[PET-OMat-S (machine-learned potential)] BaCaN4 (space group C2), -1% biaxial strain in the (001) plane (remark: without LO-TO splitting): top optical phonon = 1595 cm-1
[r2SCAN] Cs2PdF6 (space group P-3m1, trigonal) (remark: without LO-TO splitting): top optical phonon = 574 cm-1